First-principles data

## CoCuInBi [Pmc21], (010) surface, 16.4 Å film
DFT-HSE06 results
remark: doubtful: it includes the strain energy of another functional's geometry
surface energy σ: 0.4 J m-2

## ordered CdS0.75Se0.25 [C2/m], (010)-oriented surface, 9.6-Å-thick slab
DFT-PBEsol results
surface energy σ: 0.7 J m-2

## ordered Cd0.75Zn0.25S [R3m], (11-20)-oriented surface, 4.0-Å-thick slab
DFT-PBEsol results
surface energy σ: 0.3 J m-2

## PtIr5 [Cmmm], (100)-oriented surface, 7.7-Å-thick slab
MS0 results
remark: doubtful: it includes the strain energy of another functional's geometry
surface energy σ: 3.2 J m-2

## NiCoRu [C2/m], (100)-oriented surface, 10.5-Å-thick slab
DFT-HSE06 results
remark: doubtful: it includes the strain energy of another functional's geometry
surface energy σ: 1.8 J m-2

## Ti3Ru4Al [I4/mmm], (100) surface, 4.3 Å film
PET-OMAD-S (machine-learned potential) results
surface energy σ: 2.5 J m-2

## Ga2NbTa2 [P4/mbm], (100)-oriented surface, 13.7-Å-thick slab
DFT (LDA) results
remark: doubtful: it includes the strain energy of another functional's geometry
surface energy σ: 3.0 J m-2

## Mg2Cd3STe4 [R3m], (11-20) surface, 4.5 Å film
PET-MAD-S 1.6 (machine-learned potential) results
surface energy σ: 0.3 J m-2